With r2SCAN, we obtain for Pd$_2$InTe in P2$_1$/c an avg. Bader charge (Pd) of -0.37 e, an avg. Bader charge (In) of 0.67 e and an avg. Bader charge (Te) of 0.07 e.

With r2SCAN, we obtain for LaCuZnSi2 in I-4m2 a 11 component of the elastic stiffness tensor in Voigt notation of 185 GPa, a 12 component of the elastic stiffness tensor in Voigt notation of 44.9 GPa, a 13 component of the elastic stiffness tensor in Voigt notation of 70.5 GPa, a 33 component of the elastic stiffness tensor in Voigt notation of 171 GPa, a 44 component of the elastic stiffness tensor in Voigt notation of 70.5 GPa and a 66 component of the elastic stiffness tensor in Voigt notation of 58.0 GPa.

With r2SCAN, we obtain for Y$_4$ZnN$_3$ in P6$_3$/mmc an ε$_1$ at 633 nm of 1.0 and an imaginary relative permittivity (2nk) at 633 nm of 3.9.

Calculations on HoAl3 in Pm-3m with r2SCAN yield an ε$_1$ at 633 nm of 7.1 and an imaginary relative permittivity (2nk) at 633 nm of 35.

With r2SCAN, we obtain for Ru$_2$HfAl in P4/mmm a calculated bandgap energy of 0.00 eV.

With r2SCAN+rVV10 shifted to the HSE06 gap, we obtain for C$_{19}$H$_{31}$ClN$_2$O in P1 a n (λ = 589 nm, E at 16° to b) of 1.59, a refractive index for 589 nm light polarised at an angle of 25° to the a-axis of 1.68 and a n at 589 nm along the indicatrix axis 24° from the crystallographic c axis of 1.72.

With r2SCAN+U, we obtain for TlCoCrF6 in Cm a mean-field transition temperature T$_{MF}$ of 20 K, a Weiss temperature of -29 K and an energy width of the spin-wave spectrum of 4.8 meV.

Calculations on Sr$_2$NiCu$_6$Zn in C2/m with r2SCAN yield a formation energy of -0.03 eV per atom.